{"compound": "ordered Hf0.5Zr0.5O2", "space_group": "Pc", "system": "V_{O}-W_{Hf}, polar orthorhombic phase, Hf and Zr in alternate (001) planes, charge -1, spin 1/2, on the O site with 1 Hf and 2 Zr at a mean 2.11 Å, about C1 symmetry, nucleus: O with 1 Hf at 2.06 Å, 1 W at 2.06 Å and 1 Zr at 2.26 Å, 2.06 Å from the atom with the most spin", "method": "r2SCAN on HSE06 geometries", "remark": "this charge is never the stable one; the ground state is unsure; the sign means little, as η is near 1", "quadrupolar coupling constant χ of oxygen-17 [MHz]": -2.93}
{"compound": "Mo", "space_group": "Im-3m", "system": "cleavage through a sheet of interstitial N in the (100) plane, 2.52 N per nm² or 1 per 4 primitive cells of the plane, neutral cell, cut between atomic planes 1.58 Å apart", "method": "r2SCAN", "remark": "r2SCAN probably overstates the clean faces' magnetism", "rigid decohesion energy at an opening of 0.25 Å [J m-2]": 0.441, "rigid decohesion energy at an opening of 0.45 Å [J m-2]": 1.149, "rigid decohesion energy at an opening of 0.57 Å [J m-2]": 1.619, "rigid decohesion energy at an opening of 0.65 Å [J m-2]": 1.935, "rigid decohesion energy at an opening of 0.9 Å [J m-2]": 2.870, "rigid decohesion energy at an opening of 1.4 Å [J m-2]": 4.379}